ZrTiTe4 in P2/m, r2SCAN structure, axes b < c < a | DFT-HSE06 (remark: without dispersion, so weakly bound layers or chains may lie too far apart) | ratio λ/⟨σ⟩ of mean free path to direction-averaged conductivity (constant λ) 78.9 ×10⁻¹⁶ Ω m²
bare cubic TaN(100), distorted, reaction Hf(MeCp)2Me(OMe) → Hf(MeCp)2(OMe)* + Me* (Hf(MeCp)2Me(OMe) = methoxo(methyl)bis(methylcyclopentadienyl)hafnium), 1.54 nm² cell | optB88-vdW//r²SCAN+rVV10 (remark: not checked against measurements; a structure isn't fully relaxed; its electronic state is in doubt; the ideal slab's distortion is peculiar to this cell) | reaction energy from the separated reactants to the adsorbed products -2.43 eV
isolated neutral Xe–Xe atom pair, lowest electronic state found, relative to the separate atoms | scalar-relativistic r²SCAN (remark: this method missed its lab check on noble gases' repulsion below 80 eV) | interatomic potential at 0.35 Å 10358.9 eV | interatomic potential at 0.4 Å 7232.9 eV | interatomic potential at 0.45 Å 5189.4 eV | interatomic potential at 0.5 Å 3816.1 eV | interatomic potential at 0.6 Å 2115.2 eV | interatomic potential at 0.7 Å 1283.5 eV
S on Se's site in free-standing monolayer SnSe (puckered) | r²SCAN+rVV10 | most stable charge state for EF at midgap 0.00 e
Si–O bond cleavage in Si(OSiH3)3-OSiH3 (a cluster model of SiO2) by F⁻ in aqueous solution, 3 further explicit waters, etchant at 1 mol/L, associative path | PBE0-D3(BJ)/SMD//B3LYP-D4 (remark: this method missed its lab check; in ωB97M-V/SMD it lies below a neighboring minimum, so is no barrier from that side) | ΔG of TS1 for Si-F bond formation at 25 °C with respect to the separate reactants 57.9 kJ mol⁻¹
Ca2GeIn2Sr in Cmcm, no. 63, r2SCAN structure, axes a < b < c | DFT-PBEsol | product of bulk resistivity and electron mean free path for current along a, with constant mean free path 14.9 ×10⁻¹⁶ Ω m² | ρ₀λ product along b (constant mean free path approximation) 78.3 ×10⁻¹⁶ Ω m² | c-axis ρ₀λ figure of merit in the constant-mean-free-path approximation 91.4 ×10⁻¹⁶ Ω m² | ratio λ/⟨σ⟩ of mean free path to direction-averaged conductivity (constant λ) 33.0 ×10⁻¹⁶ Ω m²
dissociation of adsorbed Si3H8 into adsorbed SiH3SiH2 and SiH3 on the Si-terminated C54 TiSi2(111) surface | rev-vdW-DF2 (remark: an earlier saddle may be higher; it probably has a faster way to split) | breaking Si–Si bond length in the transition state 3.38 Å | magnitude of the TS imaginary frequency with the slab atoms held fixed 131 1/cm | q_ads(TS), net Bader charge -0.42 e | zero-point energy correction to the forward activation energy 0.01 eV
amorphous form of In2O3, O atom (neighbours In at 2.05 Å (which has 4 O), In at 2.14 Å (4 O), In at 2.24 Å (6 O), In at 2.51 Å (6 O); 1.92 Å from the defect) at an O vacancy holding one H (charge -1; as H on metal; the missing O was bonded to 3 In; nearest metals In at 1.8 Å, In at 1.9 Å, In at 2.2 Å, In at 3.5 Å and In at 3.5 Å) | LAK ΔSCF on r²SCAN geometries (remark: not checked against measurements; a learned potential made the glass; it may ionize in a larger cell; metals trap two of the electrons, and in HSE06 such forms are almost never as stable as charge +1; without the cell's charged background, about 0.2 eV higher per unit of positive charge) | O 1s BE shift vs. mean O BE of the defect-free film -0.37 eV